Simulation summary

At the HSE06 on r²SCAN geometries level, a Ga atom (bonded to 4 O and 1 H; to 5 O without the defect; 2.16 Å from the defect) at an O vacancy holding one H (charge -1; as H on metal; the missing O was bonded to 1 In, 2 Ga and 1 Zn; nearest metals Ga at 1.9 Å, Ga at 2.2 Å, In at 2.3 Å, Ga at 2.9 Å and Zn at 3.0 Å) in low-density non-crystalline InGaZnO4 (mass density 4.75 g/cm³) (remark: such values missed their lab check; a learned potential made the glass; metals trap two of the electrons, and in HSE06 such forms are almost never as stable as charge +1) shows a C_Q (e²qQ/h) of ⁷¹Ga of -26.2 MHz.